Simulation summary

compound; space group; functional; max. atomic moment [μB]; J_s [T]; energy gain of the FM state over the most stable alternative spin configuration [meV per magnetic atom]
Ga3VO6; R-3; r2SCAN+U; 1.49; 0.00; -18